Q: What does transition-state theory with Eckart tunneling on ωB97M-V//ωB97X-D3(BJ) give for the protonolysis reaction SiH(CH3)3(g) + HI(g) → SiI(CH3)3(g) + H2(g) (remark: this method missed its lab check on rates)?
A: The log10 per-collision reaction probability (HPL, 100 °C) is -20.8, the log10 per-collision reaction probability (HPL, 200 °C) is -17.2, the log10 per-collision reaction probability (HPL, 300 °C) is -14.8 and the log10 per-collision reaction probability (HPL, 400 °C) is -13.1.